A Ga atom (bonded to 4 O; 3.48 Å from the defect) at an O vacancy with one H 3.9 Å away (charge +1; as H on metal; the missing O was bonded to 3 Ga; the metals nearest to the vacant site are Ga at 1.8 Å, Ga at 2.1 Å, Ga at 2.4 Å, Ga at 2.9 Å and Ga at 3.2 Å) in amorphous Ga-Zn mixed oxide with a molar Ga-to-Zn ratio of 5:1 was studied in r²SCAN (remark: such values missed their lab check; a learned potential made the glass), where its quadrupole coupling C_Q of ⁷¹Ga equals 12.5 MHz and its field-gradient asymmetry η equals 0.76.
Within r²SCAN, a Ga atom (bonded to 5 O; to 4 O without the defect; 2.65 Å from the defect) at interstitial H (charge +1; as a hydroxyl; nearest metals Ga at 2.6 Å, In at 2.7 Å, In at 2.7 Å, Ga at 3.0 Å and Zn at 3.4 Å) in non-crystalline InGaZnO₄ (remark: such values missed their lab check; a learned potential made the glass; includes a lasting rearrangement of the glass) is found to have a quadrupole coupling C_Q of ⁷¹Ga of -24.4 MHz and a field-gradient asymmetry η of 0.50.
A Ga atom (bonded to 4 O; 3.85 Å from the defect) at an O vacancy (charge 0; the missing O was bonded to 2 Ga and 1 Zn; nearest metals Zn at 1.5 Å, Ga at 1.9 Å, Ga at 2.4 Å, Ga at 2.9 Å and Zn at 3.2 Å) in amorphous Ga-Zn mixed oxide with a molar Ga-to-Zn ratio of 1:2 was studied in r²SCAN (remark: such values missed their lab check; a learned potential made the glass; includes a lasting rearrangement of the glass), where its quadrupole coupling C_Q of ⁷¹Ga equals 23.0 MHz and its field-gradient asymmetry η equals 0.24.
Within r²SCAN, a Ga atom (bonded to 4 O; 2.31 Å from the defect) at an O vacancy holding two H (charge +2; as one H on metal and a hydroxyl; the missing O was bonded to 3 Ga; nearest metals Ga at 1.9 Å, Ga at 2.2 Å, Ga at 2.3 Å, In at 3.5 Å and Ga at 3.7 Å) in amorphous In-Ga mixed oxide with a molar In-to-Ga ratio of 1:5 (remark: such values missed their lab check; a learned potential made the glass) is found to have a quadrupole coupling C_Q of ⁷¹Ga of 27.9 MHz and a field-gradient asymmetry η of 0.25.
A Ga atom (bonded to 5 O at 1.88 to 2.02 Å) in amorphous In-Ga-Zn-O (In:Ga:Zn = 1:2:1) (defect-free quenched configuration #8) was studied in HSE06 on r2SCAN geometries (remark: such values missed their lab check; a learned potential made the glass), where its quadrupole coupling C_Q of ⁷¹Ga equals -15.6 MHz.
A Ga atom (bonded to 4 O at 1.82 to 1.96 Å) in amorphous In-Ga-Zn-O (In:Ga:Zn = 4:1:1) (defect-free quenched configuration #7) was studied in HSE06 on r2SCAN geometries (remark: such values missed their lab check; a learned potential made the glass; the sign means little, as η is near 1), where its quadrupole coupling C_Q of ⁷¹Ga equals -20.8 MHz.
Within LAK on r2SCAN geometries, a Ga atom (bonded to 4 O; 3.50 Å from the defect) at an O vacancy (charge 0; the missing O was bonded to 2 Ga and 2 Zn; nearest metals Ga at 1.6 Å, Ga at 1.8 Å, Zn at 2.5 Å, Zn at 2.6 Å and Zn at 2.8 Å) in amorphous Ga-Zn mixed oxide with a molar Ga-to-Zn ratio of 2:1 (remark: such values missed their lab check; a learned potential made the glass) is found to have a quadrupole coupling C_Q of ⁷¹Ga of 14.9 MHz.
Within LAK on r2SCAN geometries, a Ga atom (bonded to 5 O; 2.46 Å from the defect) at interstitial H (charge -1; as a hydroxyl; nearest metals Zn at 2.2 Å, Zn at 2.4 Å, Ga at 2.5 Å, Ga at 3.0 Å and Ga at 3.0 Å) in amorphous Ga-Zn oxide (Ga:Zn = 1:1) (remark: such values missed their lab check; a learned potential made the glass; metals trap two of the electrons; includes a lasting rearrangement of the glass) is found to have a quadrupole coupling C_Q of ⁷¹Ga of 24.1 MHz.
Within r²SCAN, a Ga atom (bonded to 4 O; 3.24 Å from the defect) at an O vacancy (charge +2; the missing O was bonded to 4 Zn; nearest metals Zn at 2.1 Å, Zn at 2.4 Å, Zn at 2.6 Å, Zn at 3.0 Å and Ga at 3.2 Å) in amorphous Ga-Zn mixed oxide with a molar Ga-to-Zn ratio of 1:5 (remark: such values missed their lab check; a learned potential made the glass; includes a lasting rearrangement of the glass) is found to have a quadrupole coupling C_Q of ⁷¹Ga of -19.2 MHz and a field-gradient asymmetry η of 0.72.
A Ga atom (bonded to 4 O; to 5 O without the defect; 2.47 Å from the defect) at interstitial H (charge -1; as H on metal; nearest metals In at 1.8 Å, Ga at 2.5 Å, Ga at 2.8 Å, Ga at 2.9 Å and Ga at 3.0 Å) in amorphous In-Ga oxide (In:Ga = 2:1) was studied in LAK on r2SCAN geometries (remark: such values missed their lab check; a learned potential made the glass; usually not the lowest form at this charge; includes a lasting rearrangement of the glass), where its quadrupole coupling C_Q of ⁷¹Ga equals -16.6 MHz.
Within r²SCAN, a Ga atom (bonded to 5 O at 1.82 to 2.16 Å) in amorphous In-Ga oxide (In:Ga = 1:2) (defect-free, quenched sample 8) (remark: such values missed their lab check; a learned potential made the glass) is found to have a quadrupole coupling C_Q of ⁷¹Ga of -27.0 MHz and a field-gradient asymmetry η of 0.73.
A Ga atom (bonded to 4 O at 1.81 to 1.88 Å) in amorphous In-Ga-Zn oxide (In:Ga:Zn = 1:4:1) (defect-free, quenched sample 8) was studied in r²SCAN (remark: such values missed their lab check; a learned potential made the glass), where its quadrupole coupling C_Q of ⁷¹Ga equals 16.5 MHz and its field-gradient asymmetry η equals 0.41.
A Ga atom (bonded to 4 O; 3.36 Å from the defect) at interstitial H (charge -1; as a hydroxyl; nearest metals Ga at 2.5 Å, Ga at 2.5 Å, Ga at 2.7 Å, Ga at 2.9 Å and Ga at 3.1 Å) in non-crystalline Ga₂O₃ was studied in LAK on r2SCAN geometries (remark: such values missed their lab check; a learned potential made the glass; metals trap two of the electrons), where its quadrupole coupling C_Q of ⁷¹Ga equals 19.4 MHz.
Within r²SCAN, a Ga atom (with a share of the trapped electrons; neighbours O at 1.86, 1.88 and 2.03 Å; nearest metal Ga at 2.48 Å; 1.64 Å from the defect) at an O vacancy holding one H (charge -1; as H on metal; the missing O was bonded to 1 In, 2 Ga and 1 Zn; nearest metals Ga at 1.6 Å, Ga at 1.6 Å, Zn at 2.1 Å, In at 2.1 Å and In at 3.7 Å) in amorphous In-Ga-Zn-O (In:Ga:Zn = 2:1:1) (remark: such values missed their lab check; a learned potential made the glass; it may ionize in a larger cell; metals trap two of the electrons, and in HSE06 such forms are almost never as stable as charge +1) is found to have a quadrupole coupling C_Q of ⁷¹Ga of -22.6 MHz and a field-gradient asymmetry η of 0.76.
A Ga atom (bonded to 4 O; 3.80 Å from the defect) at an O vacancy (charge +2; the missing O was bonded to 1 Ga and 2 Zn; nearest metals Zn at 1.8 Å, Ga at 2.4 Å, Zn at 2.5 Å, Zn at 2.7 Å and Ga at 2.8 Å) in amorphous In-Ga-Zn-O (In:Ga:Zn = 1:3:6) was studied in r²SCAN (remark: such values missed their lab check; a learned potential made the glass; includes a lasting rearrangement of the glass), where its quadrupole coupling C_Q of ⁷¹Ga equals 15.9 MHz and its field-gradient asymmetry η equals 0.61.
Within r²SCAN, a Ga atom (with a share of the trapped electrons; neighbours O at 1.88, 1.91 and 1.96 Å; nearest metal In at 2.65 Å; 3.05 Å from the defect) at interstitial H (charge -1; as a hydroxyl; nearest metals Ga at 2.4 Å, Zn at 2.6 Å, In at 2.8 Å, Ga at 3.0 Å and Ga at 3.1 Å) in amorphous In-Ga-Zn-O (In:Ga:Zn = 2:3:1) (remark: such values missed their lab check; a learned potential made the glass; metals trap two of the electrons, and in HSE06 such forms are almost never as stable as charge +1; includes a lasting rearrangement of the glass; the sign means little, as η is near 1) is found to have a quadrupole coupling C_Q of ⁷¹Ga of -28.3 MHz and a field-gradient asymmetry η of 0.93.
A Ga atom (bonded to 5 O; 3.96 Å from the defect) at an O vacancy with one H 2.8 Å away (charge -1; as H on metal; the missing O was bonded to 3 In; the metals nearest to the vacant site are In at 1.9 Å, In at 2.0 Å, In at 2.5 Å, In at 3.1 Å and In at 3.2 Å) in amorphous In-Ga-Zn-O (In:Ga:Zn = 4:2:3) was studied in LAK on r2SCAN geometries (remark: such values missed their lab check; a learned potential made the glass; metals trap two of the electrons, and in HSE06 such forms are almost never as stable as charge +1), where its quadrupole coupling C_Q of ⁷¹Ga equals -20.6 MHz.
Within HSE06 on r2SCAN geometries, a Ga atom (bonded to 4 O; 3.26 Å from the defect) at an O vacancy holding one H (charge +1; as H on metal; the missing O was bonded to 2 In, 1 Ga and 1 Zn; nearest metals Ga at 1.8 Å, Zn at 2.1 Å, In at 2.2 Å, In at 2.5 Å and In at 3.4 Å) in amorphous In-Ga-Zn-O (In:Ga:Zn = 3:2:1) (remark: such values missed their lab check; a learned potential made the glass) is found to have a quadrupole coupling C_Q of ⁷¹Ga of 9.5 MHz.
Within LAK on r2SCAN geometries, a Ga atom (bonded to 5 O; 2.06 Å from the defect) at an O vacancy (charge +2; the missing O was bonded to 1 In and 2 Ga; nearest metals Ga at 2.1 Å, In at 2.3 Å, Ga at 2.4 Å, Ga at 3.0 Å and In at 3.5 Å) in amorphous In-Ga mixed oxide with a molar In-to-Ga ratio of 1:1 (remark: such values missed their lab check; a learned potential made the glass) is found to have a quadrupole coupling C_Q of ⁷¹Ga of 12.2 MHz.